hydroxylated α-cristobalite SiO2(101) (single silanols, 4.9 OH/nm²), band of the O-H stretch of OH bonded to Ru and Si (one mode per cell) at the reacting site before the step O-Ru(C5H5)* + HCOOH → O-Ru(O2CH)* + CpH (earlier: RuCp2 binds at O-H and loses Cp as CpH), 1.6 nm² per periodic cell by PBEsol (remark: such values missed their lab check in r2SCAN+rVV10) => vibrational frequency in the harmonic approximation 3694 cm-1